Simulation summary

At the r²SCAN level, orthorhombic CsZnInTe3 [Amm2] shows an energy of formation of -0.78 eV/atom.